Compound & Symmetry & Theory & Remark & Highest zone-center phonon [cm⁻¹] \\
\hline
CdAl4P4Se & Cm & r2SCANh & without LO-TO splitting & 465 \\
Rb2TeS4 & No. 12 & r2SCANh & without LO-TO splitting & 495 \\